DFT results

Calculations on CaB2O4 (space group Pbcn) (temperature: 300) with r²SCAN yield a lattice thermal conductivity along the c axis at 300 K (BTE, r2SCAN) of 2.06 W/m-K.